Computed values

formula & case & method & d(Ti_ads–Al_surf), shortest [angstrom] & d(N_ads–Al_surf), shortest [angstrom] & d(Cl_ads–Al_surf), shortest [angstrom] & longest titanium-nitrogen bond length in the adsorbate [angstrom] & longest carbon-nitrogen bond length in the adsorbate [angstrom] & longest titanium-chlorine bond length in the adsorbate [angstrom] \\
\hline
Ti(N(CH3)2)2Cl2 adsorbed on Al-terminated Al3Ti(110) precovered with 17.1 Al per nm² & 1.4 nm² surface supercell & rev-vdW-DF2 & 2.76 & 2.08 & 2.47 & 2.06 & 1.49 & 2.47 \\